| Crystal | Symmetry | Functional | Mean atomic volume [Å^3/atom] |
|---|---|---|---|
| MgZnPI | P3m1 | DFT (PBEsol) | 27.8 |